According to r²SCAN+rVV10, a rearranged form of bare monoclinic HfO2(001), after replacing 0.9 O per nm² by S (1.05 nm² surface cell) has a mean net atomic charge (Bader) of added S with 3 Hf neighbours of -1.25 e and a mean S-Hf bond distance for added S coordinated to 3 Hf of 2.702 angstrom.